ωB97M-V/SMD//B3LYP-D4 gives the first intermediate of oxidative wet etching of InN by Br2, modelled as aqueous oxidation of the In-N bond of the cluster InCl2(H2O)-NH2 (3 further explicit waters, etchant at 1 mol/L, multistep oxidation; at this point: with the bond whole and no new group other than water on the metal) a Wiberg bond index of the In–N bond to the leaving group of 0.36, an intrinsic atomic orbital (IAO) charge on the In center of 1.32 e and an intrinsic atomic orbital (IAO) charge of the departing nitrogen of -0.76 e.